| crystal | space group | theory | result |
|---|---|---|---|
| Ba2AuGa3Sn4 | P-4m2 | r²SCAN | volume-normalised absorption cross-section of a small spherical particle in water over 400–700 nm 13 μm²/μm³; volume-normalised absorption cross-section of a small spherical particle in water over 700–1350 nm 4.6 μm²/μm³ |
| Cr2C | P-3m1 | r²SCAN | CIELAB lightness 82; color coordinate a* -3; b* value 3; C*ab 4 |
| La4Pt3 | R-3c, #167 | r²SCAN | ΔHf -1.1 eV per atom |
| CaMnSiO4 | Pnma | HSE | theoretical bandgap 4.2 eV |
| Ag3ReBr2F6 | C2/m, #12 | r²SCAN | hole eff. mass (a direction) 2.5 m_e; effective hole mass parallel to b 3.0 m_e |
| 1T-VS2 | - | r2SCAN+rVV10 | mean Bader effective charge QB of V 1.58 e; mean Bader effective charge QB of S -0.79 e |
| CsK2VF6 | P2_1/c, #14 | r2SCAN+U | mean Bader effective charge QB of Cs 0.93 e; mean Bader effective charge QB of K 0.90 e; mean Bader effective charge QB of V 2.12 e; mean Bader effective charge QB of F -0.81 e |
| K3BeZr6Cl15 | C2/c, #15 | r2SCAN+rVV10 | hole eff. mass (c direction) 1.7 m_e; effective hole mass parallel to b 2.1 m_e; mh* normal to the bc plane 26 m_e |
| Fr3GaF6 | Fm-3m, #225 | r2SCAN shifted to the HSE06 gap | direct absorption onset at α = 10 μm⁻¹ 8.74 eV; absorption coefficient at 589 nm from direct transitions 0.00 per μm; ideal solar cell efficiency for a 0.5 μm thick absorber with direct absorption only 0.0 % |
| Rb2LiLuCl6 | Fm-3m | r2SCAN+rVV10 | occupation n_4p per Rb atom 6.0; Rb 4p-band center vs. VBM (occupied states) -8.58 eV; occupation n_5d per Lu atom 1.8; occupation n_4f per Lu atom 14; Lu 4f-band center vs. VBM (occupied states) -2.51 eV; occupation n_3p per Cl atom 5.6 |
| La2Au2Ge3 | Cmcm | r²SCAN | unscreened Drude plasma energy 2.68 eV; unscreened plasma energy (minimum over polarisation directions) 2.16 eV; lowest-energy plasmon 13.46 eV; solar energy absorption of an opaque layer 45 %; visible light transmission (VLT) through a 10 nm film 22 %; spectral extent of optical hyperbolicity 0.00 eV |
| Pb(SH)Br | C2/m, #12 | r2SCAN+rVV10 | me* 0.54 m_e |
| TaVCrRu | F-43m | r²SCAN | distance between the nearest tantalum and chromium atoms 2.63 Å; distance between the nearest vanadium and ruthenium atoms 2.63 Å |
| ZrV4S8 | P6_3/mmc, #194 | HSE | theoretical bandgap 1.1 eV |
| GdAl3(BO3)4 | R32, #155 | r²SCAN | G 89.6 GPa; elastic modulus 234 GPa; lateral contraction ratio ν 0.31; theoretical density 4.33 g/cm^3; inverse volume compressibility 194 GPa; universal anisotropy factor AU 0.75 |
| natrochalcite-type NaNi2H3S2O10 | - | r2SCAN+U | Ni magnetic moment 1.71 μB |